hybrid DFT (HSE06) predicts that a single N-for-O substitution in an amorphous oxide with cation composition In:Ga:Zn = 1:4:1 (on O site, pre-defect bond distances to Ga/Zn/In = 1.82/1.96/2.08 Å) (remark: a learned potential made the glass; not checked against measurements, and a related check on crystals missed; one site in one model) has a reaction energy Er for occupying the vacant O site from ½N2 (charge state going from 0 to -1, electron chemical potential at the CBM, negative if downhill) of 0.69 eV and a reaction energy Er for occupying the vacant O site from ½N2 (charge state going from +2 to -1, electron chemical potential at the CBM, negative if downhill) of -1.01 eV.
PBEsol on rescaled r2SCAN geometries gives a free-standing 1.42 nm thick (111) film of Al3Sc (No. 221) (6-layer slab at 300 K, current in the [10-1] direction) (remark: not checked against measurements) a ballistic Landauer conductance per unit width at μ − EF = -0.2 eV of 8.59 G₀/nm, a ballistic Landauer conductance per unit width at μ − EF = -0.1 eV of 7.36 G₀/nm, a ballistic Landauer conductance per unit width at μ − EF = +0.1 eV of 7.13 G₀/nm and a ballistic Landauer conductance per unit width at μ − EF = +0.2 eV of 6.79 G₀/nm.
DFT (PBEsol) predicts that randomly placed N vacancies in ZrN (No. 225) (24% of N sites, equivalent to 12.0 per 100 total lattice sites) has a N(EF) of 0.41 states/(eV atom).
HSE06 (relaxed in HSE06) gives interstitial O in amorphous InGaZnO4 (at a site where it rests at charge 0 as a peroxide ion, with O bonded to Ga at 1.95 Å, In at 2.29 Å, and O bonded to Ga at 1.90 Å, Zn at 1.97 Å) (remark: a learned potential made the glass; not checked against measurements, and a related check on crystals missed; one site in one model) an effective correlation energy U of -1.15 eV.
B3LYP-D4/C-PCM gives the intermediate in the aqueous cleavage of the Si-B bond of Si(OH)3-BH3⁻ (a cluster model of boron-doped silicon) by HF2⁻ (3 further explicit waters, etchant at 1 mol/L, direct path with no adduct; at this point: with the bond whole) (remark: continuum solvation is poor at so high a charge) a silicon–boron separation along the bond to the leaving group of 2.364 Å.
r2SCAN+rVV10 predicts that the etch step (*Si)SiHCl2 + HF(g) → *SiH + SiHCl2F(g) (HF breaking the last Si-Si back bond) on Si(111):H (1 H per top Si) (1.15 nm² slab model) has a Si-F distance at the transition state (a bond that the reaction forms) of 1.93 Å, a Si-H distance at the transition state (a bond that the reaction forms) of 1.82 Å, a scissile F–H bond length in the transition structure of 1.18 Å, a TS bond distance of the Si–Si bond cleaved in the reaction of 2.57 Å and a TS imag. freq. (lower limit) of 985 1/cm.
rev-vdW-DF2 gives PhEt adsorbed on Ru(10-15) (PhEt: ethylbenzene) a ZPE change on adsorption of -0.06 eV, a Bader charge on the adsorbate (net) of -0.23 e, a Δφ on adsorption at 1.35 nm² per adsorbate of -0.83 eV and a highest harmonic wavenumber of the adsorbate of 3096 1/cm.
PBE0-D3(BJ) predicts that gaseous SbH2Et has an interatomic distance between the central antimony atom and the hydrogen atom of the ligand of 1.712 Å, an interatomic distance between the central antimony atom and the carbon atom of the ligand of 2.169 Å, an IAO net atomic charge on the central antimony atom of 0.40 e and a QTAIM atomic charge q(Sb) at the central atom of 0.98 e.
scalar-relativistic PBE0 predicts that an isolated system of one neutral iron atom and one neutral silver atom (lowest state found, E(AB) − E(A) − E(B)) (remark: not checked against measurements) has an E_int at R = 0.3 Å of 7845.0 eV, an E_int at R = 0.35 Å of 5272.7 eV, an E_int at R = 0.4 Å of 3666.4 eV, an E_int at R = 0.45 Å of 2632.3 eV, an E_int at R = 0.5 Å of 1939.5 eV and an E_int at R = 0.6 Å of 1032.4 eV.
scalar-relativistic r2SCAN predicts that an isolated system of one neutral chromium atom and one neutral antimony atom (unrestricted formalism, lowest electronic state obtained) has a difference between the numbers of majority- and minority-spin electrons at 0.8 Å of 1, a difference between the numbers of majority- and minority-spin electrons at 0.9 Å of 1, a difference between the numbers of majority- and minority-spin electrons at 1.2 Å of 5, a difference between the numbers of majority- and minority-spin electrons at 1.3 Å of 5, a difference between the numbers of majority- and minority-spin electrons at 1.4 Å of 5 and a difference between the numbers of majority- and minority-spin electrons at 1.5 Å of 5.
r2SCAN on r2SCAN+rVV10 geometries gives intact adsorbed SiHCl3 on bare Mo(110) (coverage 0.89 per nm²) (remark: at best metastable, as a reacted form is lower) a work function after adsorption of 3.58 eV.
HSE06 (partly with r2SCAN force constants) + T-matrix and Boltzmann transport gives a fluorine-for-arsenic substitution in cubic BAs (No. 216) (q = -1, spin 1/2, with off-center relaxation of F, phonon-electron scattering omitted) (remark: the same calculation in r2SCAN missed its lab check on dopants that give free carriers; leaves out scattering by the defect's spin or reorientation) a threshold defect concentration (10% decrease in lattice thermal conductivity κ_lat, 300 K) of 2.8e+17 per cm³ and a threshold defect concentration (50% decrease in lattice thermal conductivity κ_lat, 300 K) of 2.9e+18 per cm³.
r2SCAN-D4//ωB97X-D3(BJ) gives the gas-phase ion-pair dissociation e⁻ + MoCl2(OH) → MoCl(OH)⁺ + Cl⁻ + e⁻ (remark: not checked against measurements) a thermochemical reaction threshold ΔE(0 K) of 8.46 eV.
HSE06-D3(BJ)//r2SCAN+rVV10 gives the ligand transfer O* + SF4 → O-SF3* + F*, which hands F to a top Si atom (originally bonded to 4 O) on amorphous SiO2 at a free-OH density of 1.4 nm⁻² (A = 1.45 nm² per surface cell) (remark: not checked against measurements; one patch of a glass that a learned potential made; the site is in a strained three-membered ring; the surface is metastable, as it has a lower form) a reaction barrier with respect to the adsorbed reactant of 0.69 eV, a transition-state energy relative to the separated reactants of 0.24 eV and an overall barrier height, max(Ej − Ei) for state j after state i of 0.69 eV.
PBE0-D3(BJ)/SMD//B3LYP-D4 predicts that the aqueous cleavage of the Ga-O bond of Ga(OH)F(H2O)-OGa(OH)2(H2O) (a cluster model of Ga2O3) by HF with H3O⁺ (3 further explicit waters, etchant at 1 mol/L, its parts already together, a path on which the metal first binds the new group) (remark: this method missed its lab check; the metal has fewer neighbors than in many solids, so may react far more easily than its film; the metal may hold too few waters; ωB97M-V's barriers on metals are below measured ones; forms with a further bridge, which can be much lower, were left out) has a maximum Gibbs energy rise from the reactants or any minimum to a later transition state at 25 °C of 38.9 kJ/mol and a per-bond log10 TST rate (rate in s⁻¹) for 1 M preassociated etchant at T = 25 °C of 6.0.
LDA on PBEsol geometries predicts that randomly placed Si vacancies in RhSi (No. 198) (12% of Si sites, equivalent to 6.2 per 100 total lattice sites) has a N(EF) of 0.51 states/(eV atom).
PBE0-D3(BJ)//ωB97X-D3(BJ) predicts that the gas-phase ion-pair formation e⁻ + PhCF3 → Ph⁺ + CF3⁻ + e⁻ (parent molecule: trifluoromethylbenzene) (remark: not checked against measurements) has a thermochemical reaction threshold ΔE(0 K) of 11.28 eV.
B2GP-PLYP-D3(BJ)//ωB97X-D3(BJ) predicts that the gas-phase ion-pair dissociation e⁻ + IrO2Cl2 → IrO2Cl⁺ + Cl⁻ + e⁻ (remark: not checked against measurements; spin-contaminated) has a thermochemical reaction threshold ΔE(0 K) of 8.23 eV.
r2SCAN-D4//ωB97X-D3(BJ) gives the reaction MoCl(NH2)(g) + e⁻ → MoCl(g) + NH2⁻(g) (remark: not checked against measurements) a thermochemical reaction threshold ΔE(0 K) of 2.76 eV.
ωB97M-V/SMD//B3LYP-D4 with 12 explicit outer waters predicts that [SnF3(H2O)3]⁺(aq) + F⁻(aq) ⇌ [SnF4(H2O)2](aq) + H2O (remark: this method missed its lab check; the method's mean absolute error on like measurements is 1.8 log units) has a log10 of the association constant at 25 °C of 5.1 and a standard reaction Gibbs energy at 25 °C of -29.0 kJ/mol.
HSE06 on r2SCAN+rVV10 geometries predicts that the (11-20)-oriented 180° domain wall in AlN with the wurtzite structure (armchair IDB, +4% biaxial strain in the c-plane) (remark: not checked against measurements; small changes of the gap are unreliable) has a theoretical electronic band gap (of a single domain, on the supercell's k-mesh) of 4.79 eV, a theoretical electronic band gap (with the walls, on the supercell's k-mesh) of 4.69 eV, a valence-band offset relative to a single domain of 0.07 eV and an Ec − Ec(single domain) of -0.03 eV.
r2SCAN+rVV10 predicts that an O atom (bonded to 2 Si of the surface) of reacted O3 (split into 2 × O (on Si) and O (on Co and Si)) on clean Si-Co-Si trilayer-terminated CoSi2(111) (surface coverage 0.91 nm⁻²) (remark: other products may be lower) has a min. O-Si bond length (to surface) of 1.66 Å, a max. O-Si bond length (adsorbate-substrate) of 1.69 Å and a height z (z = 0 at the top heavy atom of the adsorbate-free surface) of 1.0 Å.
HISS predicts that a Si dangling bond (backed by two Si and one O) near the interface of HfO2 on Si(001) (0.6 Å into the Si from interface 2, the lower (001) face of Si against HfO2, total charge +1, reaction: Si-H → bare Si + H in a nearby bond) (remark: one path at one site in one model; the same calculation in HSE06 missed its lab check) has an energy of the transition state relative to the neutral passivated site alone and a hole at the valence edge of Si of 2.24 eV and an energy of the final state relative to the neutral passivated site alone and a hole at the valence edge of Si of 1.51 eV.
a collision-limit estimate on CCSD(T)//PBE0-D3(BJ) gives the gas-phase reaction SiH3(SH) → SiH3 + SH (remark: not checked against measurements) a log10 of the upper limit to the high-pressure-limit rate constant (s⁻¹) at 200 °C of -22.6, a log10 of the upper limit to the high-pressure-limit rate constant (s⁻¹) at 300 °C of -15.7 and a log10 of the upper limit to the high-pressure-limit rate constant (s⁻¹) at 400 °C of -10.8.
r2SCAN+rVV10 predicts that the reaction Hf(NMe2)4 → C8H23HfN4* + H* (by C-H scission; Hf(NMe2)4 = tetrakis(dimethylamido)hafnium) on bare NiAl(110) (0.92 nm² cell) (remark: this method missed its lab check on barriers; crowded by its periodic images) has an energy barrier with respect to the adsorbed state of 0.95 eV and a transition-state energy relative to the separated reactants of -1.49 eV.
r2SCAN-D4//PBE0-D3(BJ) gives the gas-phase reaction SiMe3(OMe) → SiMe3 + OMe (remark: not checked against measurements) a bond strength as the dissociation enthalpy at T = 298 K of 455.4 kJ/mol.
PBE0-D3(BJ) gives gaseous CoCp(CO)(NCMe) (NCMe: acetonitrile) (remark: a ground state's spin is unsure) an energy of the triplet relative to the singlet of 9.2 kJ/mol.
binary-encounter-Bethe (BEB) theory on Hartree-Fock orbitals with an ωB97M-V threshold gives gaseous GeF4(NMe3) (name: tetrafluoro(trimethylamine)germanium) (remark: not checked against measurements) a total EI cross section (12 eV) of 0.0402 Å², a total EI cross section (15 eV) of 0.271 Å², a total EI cross section (20 eV) of 2.27 Å², a total EI cross section (30 eV) of 7.27 Å², a total EI cross section (50 eV) of 12.5 Å² and a total EI cross section (70 eV) of 14.5 Å².
HISS gives vacant O site near the boundary between non-crystalline Al2O3 and non-crystalline InGaZnO4 (1.6 Å into the amorphous InGaZnO4 from interface 2, total charge +1, reaction: H in the O vacancy → the vacancy + H on a nearby anion) (remark: one path at one site in one model; the products have a lower arrangement; not checked against measurements) an activation energy for the reverse reaction, Ea,r of 1.06 eV and a reaction energy ΔEr (EFS − EIS) of 0.74 eV.
r2SCAN+rVV10 gives polar orthorhombic (Pca21) Hf0.5Zr0.5O2 with Ca on 3.12% of the cation sites and compensating vacancies on 1.56% of the O sites ((111) film at +3% biaxial strain, one quasi-random Zr16Hf15CaO63 cell, uniform polarization reversal with oxygen crossing the cation planes, through Pbcm) a volume per cation site at the transition state of 34.30 Å^3 and a theoretical electronic band gap (at the transition state) of 3.94 eV.
r2SCAN+rVV10 gives Zr(NMe2)4 adsorbed on hydroxylated monoclinic ZrO2(-111), with 4.5 bridging OH per nm² (associative (non-dissociative) adsorption at 0.75 nm⁻²) (remark: a bond of the surface opens) a Bader charge on the adsorbate (net, positive for electron loss) of 0.07 e and a vacuum level shift ΔE_vac due to adsorption of -0.36 eV.
r2SCAN+rVV10 predicts that a free-standing (01-11) film of 6 cation layers cut from hexagonal (P-3m1) La2O3 (indexed on a 3.9 × 3.9 × 6.1 Å cell, at -2% biaxial strain, bare) (remark: not checked against measurements) has an average bond length of 3-fold coordinated surface O of 2.33 Å, a Bader partial charge averaged over surface oxygen atoms bridging 3 cations of -1.36 e, an average bond length of 4-fold coordinated surface O of 2.34 Å, a Bader partial charge averaged over surface oxygen atoms bridging 4 cations of -1.34 e, an average bond length of 5-fold coordinated surface O of 2.66 Å and a Bader partial charge averaged over surface oxygen atoms bridging 5 cations of -1.44 e.